Calculated properties

Compound, Space group, Case, Functional, Remark, Result
InGa4As4Sb, Cm, "In_{As}× (site 2 of 4), 30-atom cell, from the pure elements", mBEEF, doubtful: it includes the strain energy of another functional's geometry, E_form 2.4 eV
Pb7SnS8, P4/mmm, "neutral S-on-Pb antisite (site 4 of 4), 32-atom cell", DFT (PBEsol), "doubtful: the moment doesn't fit the electron count, so bands are partly filled on this k-mesh", total spin moment per cell 1.728 Bohr magnetons; largest local magnetic moment (spin contribution) 0.885 Bohr magnetons
RhPt4Pd7, P-3m1, -, PET-OMat-S (machine-learned potential), -, E_form 0.0 eV atom⁻¹
RbScHgBr6, P312, "(11-20) facet, 14.1 Å film", PET-OMAD-S (machine-learned potential), -, surface energy γ 0.1 J/m2
Hf3Ir2CuAl3, P-62m, "(10-10) surface, 18.6 Å film", PET-OMat-S (machine-learned potential), -, surface energy γ 2.0 J/m2
HgZn7Se8, Pm, "V_{Se}× (site 5 of 8), 32-atom cell", evGW@r2SCAN, -, computed widest DOS gap near the Fermi level EF 1.963 eV; computed electronic gap between occupied and empty levels 1.963 eV
Mo2RhPt, P4/mmm, -, DFT (PBEsol), -, density of states N(E) averaged over approximately EF ± 0.4 eV 0.741 states/eV per atom
CaCr2O6, C2/m, -, PET-OMat-S (machine-learned potential), -, mean atomic volume 15 A^3/atom